Calculated properties

Hf3Zr2S6Se4 (space group P3m1, trigonal) by HSE06+D3(BJ) => computed band gap Eg 0.73 eV
intermetallic TaFe2In (space group Fm-3m, cubic) by MACE-MPA-0 (machine-learned potential) => lowest zone-center optical phonon frequency (negative if imaginary) 147.0 cm^-1
intermetallic Hf3CuZn2 (space group P4/mmm, tetragonal) by r2SCAN => mean atomic volume 17.3 Å³ per atom
scandium cobalt aluminum germanide Sc3CoAl3Ge2 (space group P-62m, hexagonal), +1% biaxial strain in the (10-10) plane by SevenNet-l3i5 (machine-learned potential) => lowest zone-center optical phonon frequency (negative if imaginary) 118.2 cm^-1
HfGe2TiO8 (space group Cmmm, orthorhombic) by r2SCAN => elastic Debye temperature θD 671.6 K
tungsten trioxide (space group P-42_1m, tetragonal), +1.5% biaxial strain in the (001) plane, other dimensions held by B3LYP (remark: without LO-TO splitting) => highest-frequency Γ mode without LO–TO splitting 1025 cm^-1
intermetallic SrHfPd2 (space group P4/mmm, tetragonal) by HISS => lowest zone-center optical phonon frequency (negative if imaginary) 56.04 cm^-1
MgZn6Se5Te2 (space group R3m, rhombohedral) by MACE-MPA-0 (machine-learned potential) => ΔEf -0.68 eV atom⁻¹